Calculated properties

Compound, Space group, Method, Remark, Result
Ca6SO2Cl6, P-31m, r²SCAN+D3(BJ), -, hole effective mass (harmonic mean over directions) 1.373 m₀; Ca2SCl2–Ca2OCl2 mixing energy (P-3m1 endmembers as reference) 36.80 meV per atom
CsK2Li3Se3O12, Imm2, SCAN+rVV10, doubtful, hole effective mass (harmonic mean over directions) 3.117 m₀